With r²SCAN+rVV10, we obtain for rhombohedral SnCSi$_6$ (R3m, No. 160) a density of states within about 0.2 eV of the Fermi energy of 0.066 states/eV per atom. With PBEsol, we obtain for a neutral vacant Re site (Va$_{\mathrm{Re}}$) in rhombohedral ReAg$_2$Cl$_6$ (R$\bar{3}$, No. 148) (36-atom cell, from the pure elements) (remark: doubtful: it includes the strain energy of another functional's geometry) a defect formation enthalpy ΔH$_f$ of 1.39 eV. Calculations on B substituting for Si (site 3 of 4) in SiC (Cm) (1 in 16) with PBEsol yield a substitution energy E$_{sub}$ of 1.65 eV. With LAK, we obtain for orthorhombic Li$_2$Ge$_2$O$_5$ (Ccc2, No. 37) a calculated VBM–CBM gap of 4.24 eV. With PBE, we obtain for cubic PtSnSe (P2$_1$3, No. 198) an a of 6.362 Å, a crystallographic density D$_x$ of 10.13 g/cm³, an average nearest-neighbor distance of 2.635 Å and a minimum distance between any two atoms of 2.619 Å. Calculations on the (11$\bar{2}$0) surface plane of trigonal Fe$_3$Co$_2$Ni (P$\bar{3}$m1, No. 164) (4.0 Å film) with SevenNet-l3i5 (machine-learned potential) yield a surface formation energy of 1.77 J/m^2. With PBE, we obtain for the (110) surface of CoPt2Ni (Pmmm) (8.7 Å film) a surface formation energy of 1.70 J/m^2. Calculations on the (100) surface plane of tetragonal InGa$_2$As$_3$ (I$\bar{4}$m2, No. 119) (6.2 Å film) with r²SCAN yield a surface formation energy of 0.69 J/m^2.